{"compound": "fcc-Rh(111) with post-deposition-annealed H, 8.0 atoms/nm² placed at random", "system": "configurational average (2 samples), supercell area A = 100 Å²", "method": "r2SCAN meta-GGA", "mean Rh-H bond length at the interface with the substrate, added-atom bonds only [Å]": 1.84}